Computed values

## nickel tantalate (NiTa₂O₆) in P4₂/mnm
r2SCAN+U results
remark: the magnetic order is undecided
magnetization M: 0.2 μB/atom

## antimony trifluoride (SbF₃) in P2₁3
r2SCAN+D4 results
magnetization M: 0.0 μB/atom

## EuCoGa5 in P4/mmm
r²SCAN results
V/N: 17 A^3/atom

## BrCl₃Li₄ in R-3
GGA-PBE results
calculated smallest direct gap: 4.87 eV

## C₆F₉PSb₂ in Pm
r2SCAN+rVV10 results
D_calc: 3.40 g/cm^3
energy relative to competing phases: 50 meV per atom
atomisation energy per atom: 5.16 eV atom⁻¹
electronic DOS g(E_F): 0.00 per eV per atom

## CN₄Th₂ in C2/m
r2SCAN+rVV10 results
bulk modulus: 54 GPa

## sodium iron oxide NaFe₅O₈ in P4₃32
r2SCAN+U results
V/N: 11 A^3/atom

## lithium manganese vanadium fluoride Li₂Mn₃V₂F₁₂ in P312
GGA-PBE results
formation energy from the elements: -2.5 eV atom⁻¹

## lithium cadmium zinc antimonide Li₃CdZn₂Sb₃ in Imm2
r2SCAN+rVV10 results
formation energy from the elements: -0.4 eV atom⁻¹

## barium silver oxide BaAg₂O₂ in I4₁/amd
HSE results
calculated smallest direct gap: 3.09 eV
D_calc: 6.79 g/cm^3

## CsGeBr3 in Amm2
r²SCAN results
formation energy from the elements: -1.2 eV atom⁻¹

## rubidium antimonide RbSb in C2/m
r2SCAN+rVV10 results
D_calc: 3.59 g/cm^3
energy relative to competing phases: 116 meV per atom
atomisation energy per atom: 2.27 eV atom⁻¹
electronic DOS g(E_F): 0.37 per eV per atom
observed: RbSb (phase not stated): density = 4.08 g/cm³ (X-ray)

## scandium cobalt hydride ScCoH₆ in F-43m
r²SCAN results
formation energy from the elements: -0.3 eV atom⁻¹

## Cs2Na2Al3Cl13 in P1
r2SCAN+rVV10 results
V/N: 28 A^3/atom

## NO₃TiV in C2/m
r²SCAN results
V/N: 12 A^3/atom

## lithium beryllium nitride Li₄BeN₂ in P6₃/mmc
r²SCAN results
D_calc: 1.67 g/cm^3
energy relative to competing phases: 16 meV per atom
atomisation energy per atom: 3.49 eV atom⁻¹